Computed values

formula	case	theory	ω at 50% κ$_{ph}$ accumulation [1/cm]	ω at 90% κ$_{ph}$ accumulation [1/cm]
CaAl2Si2-type BaMg$_2$As$_2$	at T = 600 K	r2SCAN+rVV10	57	128